Computed values

Ba2 O6 Ti1 Zr1 (P4/mmm), -0.75% uniaxial strain along [110] by rigid-ion Morse (force field) => strain energy per atom 0.607 meV atom⁻¹, tension-positive uniaxial stress -1.873 GPa
Sr2TiSnO6 (P4/mmm), +2.25% shear strain between [110] and [001] by rigid-ion Morse (force field) => strain energy per atom 2.098 meV atom⁻¹, shear stress 2.342 GPa
Nb1 Se5 Ta1 (Cm), -1.5% uniaxial strain along [001] by DFT-PBE => strain energy per atom 0.827 meV atom⁻¹, tension-positive uniaxial stress -0.328 GPa
Al4 W1 (I4/m), +1.2% biaxial strain in the (100) plane by SevenNet-0 (machine-learned potential) => strain energy per atom 0.901 meV atom⁻¹, direction-averaged in-plane stress σip (positive for tension) 0.807 GPa